Calculated properties

When CdVO₃ in Pnma (start: r²SCAN) is calculated with spin-polarised G0W0@r²SCAN (with PBEsol+U's spin-orbit coupling added), the r2SCAN+G0W0 band gap with SOC is 2.10 eV, the splitting between majority- and minority-spin CBMs in r²SCAN-based G0W0 with spin-orbit interaction is 0.05 eV and the E(lowest empty d) − E_CBM (G₀W₀/r²SCAN + SOC) is 0.08 eV.